Simulation summary

Formula  Symmetry  System  Method  Remark  Result
polar orthorhombic (Pca21) Hf0.5Zr0.5O2 with Sm on 6.25% of the cation sites and compensating vacancies on 1.56% of the O sites  -  stress-free, Hf15Zr15Sm2O63 SQS supercell, one configuration  DFT-LDA  -  εr^S (static, mean) 23.2; static relative permittivity εr along the long axis a at constant strain 20.2; clamped static relative permittivity along b 24.7; static dielectric constant along the polar c axis at fixed strain 24.6
RhAl  No. 221  freestanding 0.44-nm-diameter nanowire oriented along the [111] direction, periodic Al3Rh3 cell of 6 atoms, current parallel to the wire, at 300 K  PBEsol on rescaled r2SCAN geometries  not checked against measurements; its moments gain little, and may vanish with more k-points  conductance in the ballistic limit 2.05 G₀; ballistic conductance per unit area 1.04 ×10¹⁵ S/m²; bulk-normalized ballistic conductance per area 2.41; conductivity normalised by its bulk value at the same constant τ 1.18; relative contribution of the majority spin channel to the total ballistic conductance 49 %
self-trapped-hole peroxide center with net charge +2 in amorphous In-Ga mixed oxide ([In]:[Ga] = 3:1)  -  on atoms at most a few Å from an O site at the VB maximum, starting bond distances to Ga/In/In = 1.81/2.08/2.09 Å  HISS  a learned potential made the glass; not checked against measurements, and a related check on crystals missed; a single hole may be bound too weakly; one site in one model  effective two-electron correlation energy (U_eff) -0.93 eV
O-site F dopant in a-Ga2O3  -  3-fold O site, pre-defect bonds to Ga of 1.90/1.90/1.98 Å  r2SCAN meta-GGA  a learned potential made the glass; not checked against measurements; one site in one model  Ec − ε(+/−) -0.17 eV